DFT results

a-GaZnO (Ga:Zn = 5:1), Ga atom (with a share of the trapped electrons; neighbours O at 1.84, 1.91 and 2.00 Å; nearest metal Ga at 2.52 Å; 1.21 Å from the defect) at an O vacancy (charge 0; the missing O was bonded to 2 Ga and 1 Zn; nearest metals Ga at 1.2 Å, Ga at 1.6 Å, Zn at 2.5 Å, Ga at 3.1 Å and Ga at 3.3 Å) | LAK ΔSCF on r2SCAN geometries (remark: not checked against measurements; a learned potential made the glass) | XPS chemical shift ΔEb of the Ga 2p level relative to its mean in the defect-free film: -0.42 eV